First-principles data

| Crystal | Case | Method | Remark | Result |
|---|---|---|---|---|
| clean Mo(110) | C atom (in C12H11Mo; bonded to H, 2 C and Mo; one of 6 alike) of reacted Mo(C6H6)2 (split into C12H11Mo (on Mo) and H (on Mo)), adsorbed at an areal density of 0.89/nm² | PBEsol ΔSCF on r²SCAN+rVV10 geometries | its lab check passed, but had no case like this; other products may be lower | C 1s binding energy (referenced to the Fermi level, calibrated to one measured line) 284.59 eV |
| the gas-phase dissociative electron attachment e⁻ + SnMe3I → SnMe2I⁻ + CH3 | - | ωB97M-V//ωB97X-D3(BJ) | not checked against measurements | 0 K thermochemical limit for the reaction 0.45 eV |